Simulation summary

r2SCAN predicts that a (01-12)-oriented surface of Y2(CN2)3 (yttrium carbodiimide) (R-3c) has an ionization energy of 6.18 eV.
HSE06 predicts that ternary skutterudite Ge3Ir2Se3 (R-3) has a calculated least direct gap of 1.40 eV.
r2SCAN, harmonic predicts that the Sc-Pd-Al compound ScPdAl (P-62m) has a lowest optical phonon at Γ (negative if imaginary) by r2SCAN of 107 cm⁻¹, a highest phonon at Γ without the LO shift by r2SCAN of 310 cm⁻¹, a lowest phonon among the waves that double the cell (negative if imaginary) by r2SCAN of -81 cm⁻¹, a most imaginary phonon (negative, or 0 if there is none) by r2SCAN of -81 cm⁻¹ and a top of the phonon spectrum by r2SCAN of 310 cm⁻¹.
r2SCAN gives Y5Si3C (P63/mcm) a ratio of the second-greatest to the greatest of the three principal plasma energies of 0.39, a share of sunlight that a flat surface absorbs of 53 %, a transmittance of daylight through a film 200 nm thick of 0.00 %, a plasmonic quality −ε1/ε2 at 555 nm of 0.00, a reflectance at 555 nm of 47 % and a contrast of the reflectance between polarisations at 555 nm of 8 points.
HSEsol predicts that magnesium mercury selenide (MgHgSe2) (I-42d) has a magnetic moment of 0.00 μB per atom.
r2SCAN gives hexagonal gallium(III) sulfide a density of 3.56 g/cm³, an energy above competing phases of -32 meV/atom and a cohesive energy of 3.70 eV/atom. Experimentally, Ga2S3 (Cc) has a cohesive energy of 3.92 eV per atom (heats of formation). Experimentally, Ga2S3 (α, monoclinic, Cc) has a density of 3.74 g/cm³.
Boltzmann equation in r2SCAN gives wurtzite zinc oxide (P63mc) a share of the lattice thermal conductivity that is tunnelling between modes at 300 K by the Boltzmann equation in r2SCAN of 0.19 %, a ratio of the best direction's lattice thermal conductivity to the worst's at 300 K by the Boltzmann equation in r2SCAN of 1.14, a lattice thermal conductivity in its worst direction at 300 K by the Boltzmann equation in r2SCAN of 46.57 W/(m K), a mean width of the phonons, as a share of their frequency, at 300 K by the Boltzmann equation in r2SCAN of 0.77 % and a mean lattice thermal conductivity in r2SCAN at 300 K of 48.8 W/(m K). In experiments on it, the thermal conductivity is 54 W/(m K) (hexagonal, 300 K, mean over crystal axes).
optB86b-vdW gives SnBr2 (tin(II) bromide) (Pnma) a formation energy of -0.80 eV per atom. Experimentally, it has a formation enthalpy of -63.6 kcal/mol, or -0.919 eV/atom (single crystal, 298 K).
r2SCAN+rVV10 gives BiGa2Te4 (P4/nnc) a lattice thermal conductivity in its best direction at 300 K by the Boltzmann equation in r2SCAN of 2.58 W/(m K).
r2SCAN+rVV10 predicts that calcium aluminum antimonide (Ca5Al2Sb6) (Pbam) has a lattice thermal conductivity in its best direction at 300 K by the Boltzmann equation in r2SCAN of 2.80 W/(m K).
r2SCAN gives Be5Te3Se2 (C2) a density of 4.76 g/cm³, an energy above competing phases of 27 meV/atom and a cohesive energy of 3.71 eV/atom.
r2SCAN predicts that magnesium cadmium oxide (Mg2CdO3) (I4/mmm) has an electronic permittivity by r2SCAN of 3.77.
r2SCAN+U predicts that CuAs2O6 (C2/m) (remark: without LO-TO splitting) has a highest zone-center phonon of 754 cm⁻¹.
G₀W₀@r2SCAN gives ZrOTe (P4/nmm) (start: r²SCAN) a least direct gap by G0W0 from r2SCAN of 1.75 eV and an excess of the least direct gap over the band gap by G0W0 from r2SCAN of 0.27 eV.
r2SCAN predicts that LaCrOS2 (Pnma) has a bulk modulus of 97 GPa.
r2SCANh, of the electrons alone, at long wavelengths gives post-titanite CaGe2O5 a birefringence of 0.090 and a refractive index of 1.870.
the bands' velocities (r2SCAN, with PBEsol's spin-orbit correction) predicts that the Pa-Pd-In compound PaPd12In3 (P4/mmm) has a plasma energy in r2SCAN, with any correction for spin-orbit coupling of 3.10 eV.
HSE06 gives GeH4 (germane) (P212121) a calculated least direct gap of 7.24 eV.
Boltzmann equation in the hybrid HSE06 gives NdBiO2Cl2 (P4mm) a share of the lattice thermal conductivity that is tunnelling between modes in HSE06 at 300 K of 5.59 %, a ratio of the best direction's lattice thermal conductivity to the worst's at 300 K by the Boltzmann equation in HSE06 of 3.65, a lattice thermal conductivity in its worst direction at 300 K by the Boltzmann equation in HSE06 of 1.02 W/(m K), a mean width of the phonons, as a share of their frequency, in HSE06 at 300 K of 2.8 % and a mean lattice thermal conductivity at 300 K by the Boltzmann equation in HSE06 of 2.82 W/(m K).
Meep, on r2SCAN predicts that the V-Pd-Al compound VPd6Al (Fm-3m) (gap: HSE06, wavelength: 365, period: 100, width: 30, height: 150) has a wire-grid extinction ratio at 365 nm of 28.2 dB and a wire-grid transmittance at 365 nm of 69 %.
r2SCAN gives ZrTiSi2 (Pmn21) a magnetic moment of 0.00 μB per atom.
HSE06 gives Ca2LaTaO6 (Pc) a volume of 13.6 Å³ per atom.
Ziman's formula (on r2SCAN's electron-phonon coupling, with PBEsol's spin-orbit correction) predicts that Pd2PtAg (Cmmm) has a rise of the phonon-limited resistivity with temperature at 300 K in r2SCAN, with any correction for spin-orbit coupling of 0.351 % per K.
Boltzmann equation in r2SCAN+rVV10 predicts that Gd4Te7 (P2) (temperature: 300) (remark: without scattering by spins) has a mean lattice thermal conductivity in r2SCAN with dispersion forces at 300 K of 1.41 W/(m K), a lattice thermal conductivity in its worst direction at 300 K by the Boltzmann equation in r2SCAN of 1.11 W/(m K) and a ratio of the best direction's lattice thermal conductivity to the worst's at 300 K by the Boltzmann equation in r2SCAN of 1.70.